Crystal & Symmetry & Method & Result \\
\hline
Gd2YS4 & P4/mmm & DFT (r2SCAN) & shear modulus 48 GPa; Young's modulus 121 GPa \\
Th6Mn23-type Hf6Co23 & - & DFT (r2SCAN) & formation energy -0.21 eV/atom \\